hydrogen interstitial (H_i) in a-In-Ga-Zn-O with In:Ga:Zn = 2:1:2, number of atoms: 161, sample index: 6, Fermi level: CBM, reference: ½H₂ by r²SCAN (remark: a learned potential made the glass; the activation energy is too high, to judge by measurements) → E_f + Em (lowest formation energy, long-range migration barrier), q = +1 -0.06 eV
hydrogen interstitial defect in a-In-Mg-O, In/Mg = 5/1, number of atoms: 145, sample index: 2, Fermi level: CBM, reference: ½H₂ by HISS (remark: a learned potential made the glass; the activation energy is too high, to judge by measurements on In-Ga-Zn oxides) → E_f + Em (lowest formation energy, long-range migration barrier), q = +1 0.32 eV
H_i in low-density a-InGaZnO₄ (ρ = 5.24 g/cm³), number of atoms: 168, sample index: 3, Fermi level: CBM, reference: ½H₂ by r²SCAN (remark: a learned potential made the glass; the activation energy is too high, to judge by measurements) → E_f + Em (lowest formation energy, long-range migration barrier), q = +1 -0.22 eV
hydrogen interstitial (H_i) in a-In-Ga-Zn-O with In:Ga:Zn = 2:1:3, number of atoms: 162, sample index: 1, Fermi level: CBM, reference: ½H₂ by DD-PBE0 (remark: a learned potential made the glass; the activation energy is too high, to judge by measurements) → E_f + Em (lowest formation energy, long-range migration barrier), q = +1 0.29 eV
hydrogen interstitial defect in a-In-Ga-O, In/Ga = 1/2, number of atoms: 180, sample index: 8, Fermi level: CBM, reference: ½H₂ by DD-PBE0 (remark: a learned potential made the glass; the activation energy is too high, to judge by measurements) → E_f + Em (lowest formation energy, long-range migration barrier), q = +1 1.00 eV